DFT results

We ran ωB97M-V/SMD//B3LYP-D4 on the third intermediate of the F⁻ wet etch step cutting the Ge-O bond of the GeO cluster Ge(OH)-OGeOH (3 further explicit waters, etchant at 1 mol/L, associative path; at this point: adduct) and found that its Ge-O Wiberg bond order (bond to the leaving group) is 0.44, its intrinsic atomic orbital charge on the central Ge is 0.84 e and its intrinsic atomic orbital charge on the leaving O is -0.76 e.
When one Kr atom in vitreous ZrSiO4 (at one cell's bottleneck, in a ring of 3 Zr, 2 Si and 5 O atoms, centred 2.14 Å from the nearest atom of the undisturbed glass, closest contact Kr to O 2.56 Å, at the transition state) is calculated with r²SCAN+rVV10 (remark: a learned potential made the glass; bonds of the glass change), the Bader charge of Kr is 0.02 e, the largest displacement of an atom of the glass is 0.56 Å and the strain energy of the glass is 1.54 eV.
We ran DD-PBE0 on HSE06 geometries on C on O's site next to C on O's site in alpha-Al2O3 (R-3c) (charge -1, spin 1/2, about C1 symmetry, nucleus: Al with 3 O at 1.79 to 1.84 Å and 2 C at 1.93 to 1.95 Å, 1.95 Å from the atom with the most spin) and found that its quadrupole coupling eQVzz/h of ²⁷Al is -12.9 MHz and its net spin on the atom (in its Voronoi cell) is 0.095 electrons.
When the Sb–vacancy pair (E center) (v_Ge–Sb_Ge) in diamond-cubic germanium (at the measured lattice, charge -2, spin 1/2, about Cs symmetry, nucleus: Sb with 3 Ge at 2.64 to 2.65 Å, part of the defect, 3.37 Å from the atom with the most spin) is calculated with PBEsol on HSE06 geometries (remark: probably depends on the cell's size; the isotropic part lacks core polarization; in a test radical the isotropic part was over 25% off the all-electron value), the isotropic ¹²¹Sb hyperfine coupling a is -21.3 MHz and the axial ¹²¹Sb hyperfine coupling b (A∥ = a + 2b) is -1.21 MHz.
We ran r2SCAN on monoclinic (P21/c) Hf0.5Zr0.5O2 with Gd on 6.25% of the cation sites, Ge on 3.12% of the cation sites and compensating vacancies on 1.56% of the O sites (stress-free, one quasi-random Zr15Hf14Gd2GeO63 cell) and found that its mean static permittivity (at fixed strain) is 18.9, its lowest principal static permittivity (at fixed strain) is 15.9, its middle principal static permittivity (at fixed strain) is 19.6 and its highest principal static permittivity (at fixed strain) is 21.2.
When the second transition state in the aqueous cleavage of the Zr-N bond of ZrF3-NHZr(OH)3 (a cluster model of the oxidised surface of a nitride of Zr) by HF with H3O⁺ (3 further explicit waters, etchant at 1 mol/L, its parts already together, a path on which the metal first binds the new group; at this point: Zr-N breaks) is calculated with ωB97M-V/SMD//B3LYP-D4, the Zr-N Wiberg bond order (bond to the leaving group) is 0.06, the intrinsic atomic orbital charge on the central Zr is 1.92 e and the intrinsic atomic orbital charge on the leaving N is -0.94 e.
We ran rev-vdW-DF2 on the reaction Ni(iPr-amd)2(g) + Si2H6(g) → NiSi2(s) + 6 C2H2(g) + 4 HCN(g) + 12 H2(g) (iPr-amd: N,N'-diisopropylacetamidinate) (remark: this method missed its lab check, putting depositions too far uphill) and found that its electronic reaction energy is 23.33 eV, its reaction free energy with each gas at 1 bar (200 °C) is 6.82 eV, its reaction free energy with each gas at 1 bar (300 °C) is 4.01 eV and its reaction free energy with each gas at 1 bar (400 °C) is 1.16 eV.
When an ordered alloy formed by replacing 1 out of every 16 W atoms with Ge in W (tungsten) (Im-3m, #229) (neutral W15Ge supercell, space group Pm-3m, uniaxial tension along [100], transverse stresses relaxed) is calculated with r2SCAN (remark: not checked against measurements; earlier instabilities weren't tested), the ideal tensile strength (first peak of the true stress) is 25.6 GPa, the engineering tensile strain at the peak stress is 15 % and the change in the ideal tensile strength from the pure host's is -20.7 %.
When 4H-SiC (P63mc) at a substitutional Bi doping level of 7.6×10²⁰/cm³ (1.56% of C lattice sites) (dopants: neutral and periodic, site: hexagonal, neighbors: 4 Si, lattice: undoped r2SCAN, site symmetry: 3m, SOC: off) is calculated with LAK on r²SCAN geometries (remark: not checked against measurements; another form is close in energy, and other methods may prefer it; its carriers are neither clearly free nor bound; the valence band edge is ill-defined), the computed mean energy of the impurity band in the gap (above the valence band edge) is 0.27 eV, the computed bottom of the impurity band in the gap (above the valence band edge) is 0.00 eV, the computed top of the impurity band in the gap (above the valence band edge) is 0.60 eV, the filling of the impurity band in the gap is 100 %, the share on Bi of the impurity band in the gap is 28 % and the share on Bi's neighbors of the impurity band in the gap is 14 %.
We ran HSE06-D3(BJ)//r²SCAN+rVV10 on the reaction O-H* + ZnEt2 → O-ZnEt* + C2H6 (first ligand exchange) on GaAs(110) with OH on every surface Ga and H on every surface As, one per atom (lateral cell area of 1.35 nm²) (remark: r2SCAN+rVV10 missed its lab check on barriers) and found that its activation barrier (from the adsorbed state) is 0.80 eV, its transition-state energy (relative to the separated reactants) is -0.09 eV, its reverse barrier (from the adsorbed products) is 1.59 eV and its overall barrier (largest rise from any state to a later one, desorption included) is 0.80 eV.
When a C atom (bonded to 2 H, N and C; C-N 1.47 Å, C-C 1.52 Å) of intact adsorbed Hf(NEtMe)4 on O-precovered Ru(0001) (0.25 ML, hcp sites, 2×2) (adsorbate coverage of 0.57 per nm²) is calculated with PBEsol ΔSCF on r²SCAN+rVV10 geometries (remark: not checked against measurements), the core-level C 1s binding-energy shift (relative to C bonded to 2 H, N and C in gaseous Hf(NEtMe)4, after adding the adsorbate-free surface's work function) is -0.11 eV.
When the band of the Si-O stretch of OH bonded to Si (3 modes per cell) at the reacting site before the step O-H* + HfCl4 → O-HfCl3* + HCl on Si(100)-(2×1) with 0.5 ML OH and 0.5 ML H (one of each on every dimer, OH all on one side of the row) (A_cell = 1.2 nm²) is calculated with r²SCAN+rVV10, the harmonic wavenumber of the band's lowest mode is 801 cm-1 and the harmonic wavenumber of the band's highest mode is 821 cm-1.
We ran DD-r²SCAN on Hg on Ge's site in rutile GeO2 (P42/mnm) (in its lowest form at each charge) (remark: the supercell may bias an open shell's anisotropy; not checked against measurements) and found that its slope of the formation energy with tensile biaxial strain in the (001) plane (charge -1, Fermi level at the valence band top) is -357 meV/% and its slope of the formation energy with tensile strain under uniaxial stress along [100] (charge -1, Fermi level at the valence band top) is -93 meV/%.
We ran r²SCAN+rVV10 on rev-vdW-DF2 geometries on an ordered monolayer of the sulfonic acid C4H10O3S (R-SO3H → RSO3* + H*, R = butyl, H* on a surface anion) on bare RuO2(110) (5.1 molecules per nm², 2 per cell) (remark: not checked against measurements; r2SCAN+rVV10's magnetism here may be an artefact; not every molecule is bonded to the surface; without spin, though the layer may be magnetic) and found that its reaction energy per molecule (from the uncoated surface and the gas, negative if favourable) is -2.33 eV.
When the reaction SiH3N(CH3)2* → N(CH3)2* + SiH3* on Si-terminated tetragonal WSi2(112) precovered with 14.5 Si per nm² (1.24 nm² cell) is calculated with harmonic transition-state theory on RPBE//rev-vdW-DF2 (remark: the search may have missed a lower arrangement of the layer; may be too fast, as any rise to the separated fragments isn't counted), the log10 of the forward rate constant in s⁻¹ (200 °C) is 8.4, the log10 of the forward rate constant in s⁻¹ (300 °C) is 9.1, the log10 of the forward rate constant in s⁻¹ (400 °C) is 9.6 and the log10 of the reaction probability per collision from the gas (300 °C) is -8.8.
We ran RPBE//r²SCAN+rVV10 on the reaction O-Ta(NMe2)4* + OH → O-Ta(NMe2)3(OH)* + NMe2 (ligand's substitution by a radical; following O-H* + Ta(NMe2)5 → O-Ta(NMe2)4* + HNMe2; the grafted Ta is bonded to one O of the surface) on α-cristobalite SiO2(101) with 4.9 single Si-OH groups per nm² (lateral cell area of 1.63 nm²) (remark: not checked against measurements; a lower path may exist; an electron probably moves on adsorption; the saddle may be that of another motion; the surface has already gained unpaired spins) and found that its activation barrier (from the adsorbed state) is 0.63 eV and its overall barrier (largest rise from any state to a later one, desorption included) is 0.63 eV.